According to HISS, indium interstitial near the heterointerface of an amorphous Al2O3 film on amorphous InGaZn4O7 (4.6 Å into the amorphous Al2O3 from interface 1, bonded to 5 O at charge +3, bonded to 1 Al + 3 O at charge +1) (remark: one site in one model; a metastable level in HSE06; not converged with the cell's size; the same calculation in HSE06 missed its lab check) has a thermodynamic transition level ε(+2/+1) relative to the valence band maximum of amorphous InGaZn4O7 of 2.72 eV.
According to TASK, interstitial C near the interface of amorphous HfO2 on amorphous InGaZn4O7 (4.3 Å into the amorphous HfO2 from interface 1, bonded to 3 O at charge +4, bonded to 1 Hf + 2 O at charge +2) (remark: one site in one model; one charge is only metastable; includes a wider rearrangement of the stack; not converged with the cell's size; the same calculation in HSE06 missed its lab check) has a thermodynamic transition level ε(+4/+3) relative to the valence band maximum of amorphous InGaZn4O7 of 3.65 eV and a thermodynamic transition level ε(+4/+2) relative to the valence band maximum of amorphous InGaZn4O7 of 2.57 eV.